compound; system; functional; remark; result
amorphous 3:1:2 indium-gallium-zinc oxide; "O atom (of a hydroxyl; neighbours Ga at 1.92 Å (which has 5 O), Zn at 1.94 Å (5 O); H at 0.988 Å; 0.99 Å from the defect) at an O vacancy holding two H (charge +2; as one H on metal and a hydroxyl; the missing O was bonded to 2 In and 1 Ga; nearest metals In at 2.1 Å, In at 2.4 Å, Ga at 2.4 Å, Ga at 3.2 Å and Zn at 3.5 Å)"; r²SCAN ΔSCF; "a learned potential made the glass; without the cell's charged background, about 0.2 eV higher per unit of positive charge"; core-electron binding energy shift ΔCEBE of O 1s from the O mean in the defect-free film 1.30 eV
reaction Ru(Me-amd)2(CO)2* + O* → Ru(Me-amd)(CO)2* + CH3NC(CH3)(O)NCH3* on Ru(0001); Me-amd: N,N'-dimethylacetamidinate; rev-vdW-DF2; this method puts whole depositions too far uphill; ΔE of reaction with adsorbates at infinite separation -0.51 eV
aqueous cleavage of the Si-O bond of Si(OSiH3)2(SiH3)-OSiH3 (a cluster model of silicon's native oxide) by water (helped by H3PO4); explicit solvation by 3 extra waters, 1 molar etchant, direct channel, not via an adduct; ωB97M-V/SMD//B3LYP-D4; this method missed its lab check; "Gibbs free energy barrier at 25 °C (largest rise from the reactants or any preceding minimum) 96.8 kJ mol⁻¹; log10 of the reaction rate per bond in 1/s from the Eyring equation at 25 °C with 1 M etchant -4.2; common logarithm of the per-bond second-order rate constant k_2 in L mol⁻¹ s⁻¹ (Eyring theory, 25 °C, infinite dilution) -4.2"
low-density amorphous structure of InGaZnO4 at 4.75 grams per cubic centimetre; 24 Zn atoms, defect-free quenched configuration #2; r²SCAN with semicore states; "such values missed their lab check; a learned potential made the glass"; "mean absolute ⁶⁷Zn NQCC (C_Q) over all Zn nuclei 29.9 MHz; mean absolute ⁶⁷Zn quadrupolar coupling constant C_Q over the 4 sites coordinated by 3 O atoms 54.7 MHz; mean absolute ⁶⁷Zn quadrupolar coupling constant C_Q over the 18 sites coordinated by 4 O atoms 25.2 MHz"
amorphous 4:1:1 indium-gallium-zinc oxide; O atom (bonded to 2 In and 1 Ga at 1.86 to 2.14 Å), defect-free quenched configuration #4; r2SCAN; "such values missed their lab check; a learned potential made the glass"; "¹⁷O quadrupolar coupling constant C_Q 5.41 MHz; asymmetry parameter η of the electric field gradient tensor 0.15"
germanium-I; F_{i}–O_{i} complex, lowest-energy structure taken separately for each charge; r2SCAN; -; "relaxation volume in charge state +1 with the Fermi level at the valence band maximum 25.8 Å^3; charge-state +1 relaxation volume, Fermi level pinned to the conduction band edge 33.2 Å^3; minimum dE_f/dε over defect orientations for biaxial tensile strain in the (001) plane, q = +1, E_F at the VBM -155 meV/%; maximum dE_f/dε over defect orientations for biaxial tensile strain in the (001) plane, q = +1, E_F at the VBM -142 meV/%; rate of change of the formation energy with uniaxial-stress tensile strain along [110], q = +1, Fermi energy at the valence band edge, lowest value over orientations -108 meV/%; max. dE_f/dε over orientations (uniaxial stress ∥ [110], tensile ε > 0, q = +1, E_F = E_VBM) -32 meV/%"
Br atom elimination from LaBr2 upon gas-phase electron capture to leave the LaBr⁻ anion; -; PBE0-D3(BJ)//ωB97X-D3(BJ); not checked against measurements; thermochemical onset at 0 K 3.60 eV
first transition state in the aqueous cleavage of the Si-Si bond of SiF-Si under the dimer of a nine-atom cage cut from Si(100) and capped with H (a cluster model of silicon) by HF; "3 further explicit waters, etchant at 1 mol/L, associative path; at this point: Si-F forms and H transfer"; ωB97M-V/SMD//B3LYP-D4; -; "Wiberg bond order between the central Si and the leaving Si 0.94; q_IAO(central Si) 0.71 e; q_IAO(leaving Si) 0.21 e; Si-F WBO (bond being formed) 0.21"
free-standing (100) slab of tetragonal (P42/nmc) HfO2 with 8 cation layers; hkl in the 3.6 × 3.6 × 5.2 Å cell setting, 1 HF/37 Å² adsorbed on each face; HSE06 on r²SCAN+rVV10 geometries; not checked against measurements; E_rel of the parent crystal (reference: bulk monoclinic P21/c) 154.7 meV per cation
H-phase AlTi2N; r²SCAN geometry; r2SCAN; -; "G/A (ballistic) across (0001) 0.477 ×10¹⁵ S/m²; G/A (ballistic) across (10-10) 0.525 ×10¹⁵ S/m²; G/A (ballistic) across (11-20) 0.526 ×10¹⁵ S/m²; G/A (ballistic) across (10-11) 0.538 ×10¹⁵ S/m²"
α-cristobalite SiO2(101) with 4.9 single silanols per nm²; "reaction O-InMe2* + O3 → O-InMe(CH2-OOOH)* (oxidant's insertion; following O-H* + InMe3 → O-InMe2* + CH4; the grafted In is bonded to one O and one OH of the surface), 1.63 nm² cell"; transition-state theory on r²SCAN+rVV10; "not checked against measurements; one determinant describes ozone poorly"; "log₁₀ of the rate of crossing the barrier from the gas, per free site, in s⁻¹, at p = 1 Torr and T = 100 °C -0.3; log₁₀ of the rate of crossing the barrier from the gas, per free site, in s⁻¹, at p = 1 Torr and T = 200 °C 0.2; log₁₀ of the rate of crossing the barrier from the gas, per free site, in s⁻¹, at p = 1 Torr and T = 300 °C 0.6; log₁₀ of the rate of crossing the barrier from the gas, per free site, in s⁻¹, at p = 1 Torr and T = 400 °C 0.9"
amorphous Ga-Zn oxide (Ga:Zn = 1:2); "O atom (bonded to 1 Ga and 2 Zn; 2.86 Å from the defect) at an O vacancy holding one H (charge -1; as H on metal; the missing O was bonded to 2 Ga and 1 Zn; nearest metals Ga at 1.6 Å, Ga at 1.7 Å, Zn at 2.1 Å, Zn at 2.6 Å and Zn at 3.5 Å)"; r2SCAN; "not checked against measurements; a learned potential made the glass; metals trap two of the electrons, and in HSE06 such forms are almost never as stable as charge +1; without the cell's charged background, about 0.2 eV higher per unit of positive charge; with the core hole its sign may differ"; "O 1s binding energy shift in the initial-state approximation, relative to the O mean in the pristine film -0.18 eV; initial-state oxygen 1s core-electron binding energy minus that of the same atom without the defect -0.11 eV"